DFT results

half-Heusler ErAuSn in F-43m, neutral lithium interstitial (Li_{i}), 24-atom cell | DFT-PBEsol (remark: doubtful: the run may have ended in a false, metastable or unconverged electronic or spin state) | mean density of states in a window of roughly ±0.4 eV centred on E_F 1.913 states/eV per atom
Al1 Sb1 Se4 in C2/m, neutral aluminum vacancy (V_{Al}), 36-atom cell | optB88-vdW | mean density of states in a window of roughly ±0.4 eV centred on E_F 0.360 states/eV per atom